First-principles data

Au₂CaF₈ (space group No. 124) by DFT (r2SCAN) -> modulus of the gold nuclear quadrupole coupling e²Qq/h 287 MHz, position of the highest-frequency peak in the gold NQR spectrum 144 MHz
TiV5Mn4 (space group P4/mmm) by r²SCAN+SOC -> MAE/V -0.19 MJ/m³, MAE -0.018 meV per magnetic atom
Li2IrCuH6 (space group P-3m1) by DFT (r2SCAN) -> EFG Vzz (Ir) 7.48 ×10²¹ V/m², asymmetry parameter of the electric field gradient at Ir 0.00
Au₂Mg₃ (space group No. 139), gold-197 Mössbauer spectra by DFT (r2SCAN) -> quadrupole splitting (QS) at the Au site -0.63 mm/s, EFG Vzz (Au) -5.96 ×10²¹ V/m², asymmetry parameter of the electric field gradient at Au 0.00
S₂Sr₃Te (space group No. 71), strontium-site gadolinium, crystallographic site 4i, (x, y, z) = (0, 0, 0.32) by r²SCAN+rVV10 with HSE06 band edges (remark: further charges may be stable; 4f levels left out) -> ε(0/+) − Ev 2.58 eV, Ec − ε(0/+) 0.06 eV
Ba₄LuMn₃O₁₂ (space group No. 166) by hybrid DFT (HSE06) -> calculated VBM–CBM gap 0.2 eV
Ir2In2Ga (space group Ibam), 193Ir Mössbauer spectrum by DFT (r2SCAN) -> quadrupole splitting (QS) at the Ir site 0.89 mm/s, EFG Vzz (Ir) 5.49 ×10²¹ V/m², asymmetry parameter of the electric field gradient at Ir 0.53
anatase titanium dioxide, titanium-site tantalum by hybrid DFT (HSE06) (remark: further charges may be stable) -> ε(0/+) − Ev 3.67 eV